| formula | case | method | remark | thermochemical onset at 0 K [eV] |
|---|---|---|---|---|
| the gas-phase dissociative ionization e⁻ + MoBr3 → MoBr2⁺ + Br + 2 e⁻ | - | B2GP-PLYP-D3(BJ)//ωB97X-D3(BJ) | not checked against measurements | 11.74 |
| gas-phase dissociative ionization e⁻ + RuCpH(CO) → RuCp(CO)⁺ + H + 2 e⁻ | - | PBE0-D3(BJ)//ωB97X-D3(BJ) | not checked against measurements | 9.39 |
| the gas-phase ion-pair formation e⁻ + In(acac) → In⁺ + acac⁻ + e⁻ | acac: acetylacetonato | r²SCAN-D4//ωB97X-D3(BJ) | not checked against measurements | 7.07 |
| gas-phase electron-impact dissociative ionization AsClBr2 + e⁻ → Cl⁺ + AsBr2 + 2e⁻ | - | CCSD(T)//ωB97X-D3(BJ) | not checked against measurements | 15.95 |
| the gas-phase dissociative electron attachment e⁻ + Hf(OH)4 → Hf(OH)3⁻ + OH | - | r²SCAN-D4//ωB97X-D3(BJ) | not checked against measurements | 5.16 |
| gas-phase dissociative ionization e⁻ + isoprene → CH3C(CH2)CHCH⁺ (rearranged) + H + 2 e⁻ | parent molecule: 2-methyl-1,3-butadiene | B2GP-PLYP-D3(BJ)//ωB97X-D3(BJ) | this method's mean absolute error is over its lab check's limit | 11.43 |
| gas-phase dissociative electron attachment e⁻ + GeMe2I → GeMe2 + I⁻ | - | r²SCAN-D4//ωB97X-D3(BJ) | not checked against measurements; a structure keeps a stray imaginary mode | -0.86 |
| gas-phase dissociative electron attachment e⁻ + RhCp(py) → Rh(py) + Cp⁻ | py: pyridine | PBE0-D3(BJ)//ωB97X-D3(BJ) | not checked against measurements | 2.00 |
| the gas-phase dissociative electron attachment e⁻ + AlMe2Ph → AlMePh + CH3⁻ | - | PBE0-D3(BJ)//ωB97X-D3(BJ) | not checked against measurements | 3.50 |
| dissociative attachment process e + IrOF2 → O + IrF2⁻ in the gas phase | - | r²SCAN-D4//ωB97X-D3(BJ) | not checked against measurements | 2.05 |
| the gas-phase dissociative ionization e⁻ + Si(SiH3)2 → Si(SiH3) + SiH3⁺ + 2 e⁻ | - | ωB97M-V//ωB97X-D3(BJ) | not checked against measurements | 10.71 |
| gas-phase NH3⁺ formation via e⁻ + Rh(CO)(NH3) → Rh(CO) + NH3⁺ + 2e⁻ | - | ωB97M-V//ωB97X-D3(BJ) | not checked against measurements | 11.37 |
| gas-phase dissociative ionization e⁻ + SiMe2F2 → SiMe2F⁺ + F + 2 e⁻ | - | PBE0-D3(BJ)//ωB97X-D3(BJ) | not checked against measurements | 13.55 |
| gas-phase dissociative ionization e⁻ + TiCpBr → TiCp⁺ + Br + 2 e⁻ | - | ωB97M-V//ωB97X-D3(BJ) | not checked against measurements | 10.26 |
| gas-phase dissociative electron attachment e⁻ + PMe2(NHMe) → PMe(NHMe) + CH3⁻ | - | B2GP-PLYP-D3(BJ)//ωB97X-D3(BJ) | not checked against measurements | 2.88 |
| gas-phase dissociative electron attachment e⁻ + Cr(acac)2 → Cr(acac)⁻ + acac | acac: acetylacetonato | B2GP-PLYP-D3(BJ)//ωB97X-D3(BJ) | not checked against measurements | 5.07 |